{"formula": "Na2PtO3", "sg": "Fddd", "xc": "DFT-r2SCAN", "electron mass (along c) [m_e]": 1.7, "electron mass (along b) [m_e]": 1.8, "electron mass (along a) [m_e]": 3.0}
{"formula": "orthorhombic Ca3Sn2S7 (calcium tin sulfide)", "sg": "Pbam", "xc": "DFT-r2SCAN", "electron mass (along c) [m_e]": 0.19, "electron mass (along b) [m_e]": 0.24, "electron mass (along a) [m_e]": 0.27}
{"formula": "6H-RbZnF3", "xc": "DFT-r2SCAN", "electron mass (in the ab plane) [m_e]": 0.47, "electron mass (along c) [m_e]": 0.49}
{"formula": "monoclinic Rb2BaAs2O6", "sg": "C2/m", "xc": "DFT-r2SCAN", "electron mass (at 2° from c) [m_e]": 0.81, "electron mass (along b) [m_e]": 0.91, "electron mass (at 2° from the normal to the bc plane) [m_e]": 1.7}
{"formula": "tetragonal spinel LiZnNbO4", "sg": "P4322", "xc": "DFT-r2SCAN", "electron mass (in the ab plane) [m_e]": 1.2, "electron mass (along c) [m_e]": 0.87}
{"formula": "C12H10O4", "sg": "P-1", "xc": "r²SCAN+rVV10", "electron mass (at 22° from the normal to the bc plane) [m_e]": 1.4, "electron mass (at 11° from [101]) [m_e]": 2.5, "electron mass (at 2° from the normal to the ac plane) [m_e]": 31}
{"formula": "rhombohedral Yb2(CN2)3", "sg": "R-3c", "xc": "DFT-r2SCAN", "electron mass (in the ab plane) [m_e]": 38, "electron mass (along c) [m_e]": 19}
{"formula": "AgIn5Te8", "sg": "P-42m", "xc": "r²SCAN+rVV10", "electron mass (in the ab plane) [m_e]": 0.12, "electron mass (along c) [m_e]": 0.17}
{"formula": "monoclinic C8H6Cl2CuN2", "sg": "C2/m", "xc": "r²SCAN+rVV10", "electron mass (along b) [m_e]": 9.1}
{"formula": "triclinic C11H17F3N2O2", "sg": "P-1", "xc": "r²SCAN+rVV10", "electron mass (along a) [m_e]": 1.0, "electron mass (normal to the ac plane) [m_e]": 44}
{"formula": "tetragonal AgCuHgSiSe4", "sg": "I-4", "xc": "DFT-r2SCAN", "electron mass (in the ab plane) [m_e]": 0.063, "electron mass (along c) [m_e]": 0.086}
{"formula": "C20H31N8O11V3Zn2", "sg": "P1", "xc": "r²SCAN+rVV10", "electron mass (along a) [m_e]": 2.0}
{"formula": "monoclinic Rb3Ba2NpS6 (rubidium barium neptunium sulfide)", "sg": "C2/m", "xc": "r²SCAN+rVV10", "electron mass (at 11° from a) [m_e]": 1.5, "electron mass (at 11° from the normal to the ab plane) [m_e]": 9.2}
{"formula": "rhombohedral Li2ScPuO6 (lithium scandium plutonium oxide)", "sg": "R3", "xc": "DFT-r2SCAN", "electron mass (in the ab plane) [m_e]": 12, "electron mass (along c) [m_e]": 12}
{"formula": "triclinic KTiI3 (potassium titanium iodide)", "sg": "P1", "xc": "r²SCAN+U+rVV10", "electron mass (along a) [m_e]": 19}
{"formula": "monoclinic Cu6Zn3Sn3Se4S8", "sg": "Cm", "xc": "DFT-r2SCAN", "electron mass (along b) [m_e]": 0.091, "electron mass (at 3° from the normal to the bc plane) [m_e]": 0.094, "electron mass (at 3° from c) [m_e]": 0.11}